LiAgBi2ZrO4Se2 (I-4m2) was studied in HSE06 hybrid DFT (remark: doubtful: it includes the strain energy of another functional's geometry), where its mixing enthalpy with respect to I4/mmm Li2Bi2ZrO4Se2 and I4/mmm Ag2Bi2ZrO4Se2 equals -0.476 meV/atom.